Calculated properties

compound  system  theory  remark  result
MoO* → Mo* + O* on C-precovered Mo(110) (7.1 C/nm²)  1.12 nm² cell  harmonic transition-state theory on RPBE//rev-vdW-DF2  the surface itself rearranges; the layer rearranges into a higher form than its reference, and a lower one may exist; the layer has a lower arrangement that the search missed; the search may have missed a lower arrangement of the layer; may include a further rebuilding of the surface; only an estimate, as no saddle converged  log10(k$_{1}$/s⁻¹), forward step, T = 200 °C 3.0; log10(k$_{1}$/s⁻¹), forward step, T = 300 °C 4.7; log10(k$_{1}$/s⁻¹), forward step, T = 400 °C 6.0
SiHCl$_{3}$(a) → SiCl$_{3}$(a) + H(a) on the Ru(0001) facet  -  harmonic transition-state theory on rev-vdW-DF2  this method missed its lab check on barriers; it probably has a faster way to split; the saddle is mainly another motion than the bond's breaking  log10(k$_{1}$/s⁻¹), forward step, T = 200 °C 11.0; log10(k$_{1}$/s⁻¹), forward step, T = 300 °C 11.3; log10(k$_{1}$/s⁻¹), forward step, T = 400 °C 11.4; common logarithm of the rate constant of the back reaction in s⁻¹ per site, at 300 °C and unit coverages -7.0; log10 of the probability of reaction per surface impingement from the gas at 300 °C -0.5